Computed values

crystal & symmetry & method & result \\
\hline
TaNbSe3 & P21/m & DFT-r2SCAN & shortest Ta–Se bond length 2.51 Å; shortest Nb–Se bond length 2.56 Å \\
Mn(PO4)F & P21/c, monoclinic & r²SCAN+U & shortest P–O bond length 1.52 Å; shortest Mn–O bond length 1.81 Å; shortest Mn–F bond length 1.88 Å \\
LaMgPd2 & Pmmn, orthorhombic & DFT-r2SCAN & shortest Mg–Pd bond length 2.69 Å; shortest La–Pd bond length 3.10 Å \\
Ti5Zn2Ga & I4/mmm, tetragonal & DFT-r2SCAN & shortest Ti–Zn bond length 2.79 Å; shortest Ti–Ga bond length 2.81 Å \\
MgIr2Sn & P4/mmm & DFT-r2SCAN & shortest Ir–Sn bond length 2.74 Å; shortest Mg–Ir bond length 2.75 Å \\
Nb4GeC2Sb & P-6m2, hexagonal & DFT-r2SCAN & shortest Nb–C bond length 2.21 Å; shortest Nb–Ge bond length 2.72 Å; shortest Nb–Sb bond length 2.90 Å \\
TiMnRu2 & P4/mmm, tetragonal & DFT-r2SCAN & shortest Mn–Ru bond length 2.62 Å; shortest Ti–Ru bond length 2.62 Å \\
SrYAuSe3 & C2/m, monoclinic & r²SCAN+rVV10 & shortest Au–Se bond length 2.58 Å; shortest Y–Se bond length 2.85 Å; shortest Sr–Se bond length 3.06 Å \\
Ta2CoIrSn2 & Pm, monoclinic & DFT-r2SCAN & shortest Ta–Co bond length 2.53 Å; shortest Co–Sn bond length 2.54 Å; shortest Ta–Ir bond length 2.63 Å \\
La4Bi2SbN2 & C2/m, monoclinic & r²SCAN+rVV10 & shortest La–N bond length 2.20 Å; shortest La–Sb bond length 3.23 Å; shortest Bi–Sb bond length 3.29 Å \\
Pd7Au2 & P-31m, trigonal & DFT-r2SCAN & dNN(Pd–Pd) 2.76 Å; dNN(Au–Au) 2.80 Å; shortest Pd–Au bond length 2.80 Å \\
CaLaAgSn & F-43m, cubic & DFT-r2SCAN & shortest Ca–Ag bond length 3.32 Å; shortest La–Ag bond length 3.32 Å; shortest La–Sn bond length 3.32 Å \\